## Nb diffusion along the [12̄10] symmetric tilt boundary with a (101̄1) boundary plane in hcp Ru
PBEsol results
remark: the same calculation in r2SCAN missed its lab check
migration energy of the Nb–vacancy pair on Ru sites along [12̄10]: 2.00 eV
migration energy of the Nb–vacancy pair on Ru sites along [101̄2̄]: 2.76 eV